Task: estimate the r²SCAN+rVV10 result for SiTeS (I2_12_12_1).
Answer: rigidity modulus 18 GPa and Young's modulus E 44 GPa

Q: What does r2SCAN give for YBi2Cu3O3Se3 (Pmmn)?
A: The rigidity modulus is 37 GPa and the Young's modulus E is 98 GPa.

Q: What does r2SCAN give for ordered Ba0.5Sr0.5TiO3 (R3m)?
A: The rigidity modulus is 63 GPa and the Young's modulus E is 162 GPa.

Q: What does r2SCAN give for Ba8Ta16O31 (I4/mmm)?
A: The rigidity modulus is 107 GPa and the Young's modulus E is 270 GPa.

Task: estimate the r²SCAN+rVV10 result for Cs5Cu3Sn2S8 (P1).
Answer: rigidity modulus 7 GPa and Young's modulus E 17 GPa

Q: What does r2SCAN give for ZnAlCrSe4 (Imma)?
A: The rigidity modulus is 39 GPa and the Young's modulus E is 101 GPa.

Task: estimate the r2SCAN result for Al3NbN4 (P63/mmc).
Answer: rigidity modulus 237 GPa and Young's modulus E 560 GPa

Q: What does r²SCAN+rVV10 give for Co3Ta2Te10 (C2/m)?
A: The rigidity modulus is 15 GPa and the Young's modulus E is 39 GPa.

Task: estimate the r2SCAN result for La2AcNi6B6C3 (Fmmm).
Answer: rigidity modulus 70 GPa and Young's modulus E 184 GPa

Q: What does r2SCAN give for Lu7Pt16Cu8Be (I4/mmm)?
A: The rigidity modulus is 69 GPa and the Young's modulus E is 184 GPa.

Task: estimate the r²SCAN+rVV10 result for MgHg2ZnSe4 (I-42m).
Answer: rigidity modulus 16 GPa and Young's modulus E 45 GPa

Task: estimate the r2SCAN result for K2Hf2O5 (C2/m).
Answer: rigidity modulus 22 GPa and Young's modulus E 58 GPa

Q: What does r²SCAN+rVV10 give for βII-Li3VO4?
A: The rigidity modulus is 36 GPa and the Young's modulus E is 93 GPa.

Q: What does r²SCAN+rVV10 give for ordered In0.5Ga0.5Sb (I-42d)?
A: The rigidity modulus is 28 GPa and the Young's modulus E is 71 GPa.

Q: What does r²SCAN+rVV10 give for SrLu2HfS6 (C2/m)?
A: The rigidity modulus is 24 GPa and the Young's modulus E is 60 GPa.

Task: estimate the r²SCAN+rVV10 result for orthorhombic CdP2.
Answer: rigidity modulus 30 GPa and Young's modulus E 77 GPa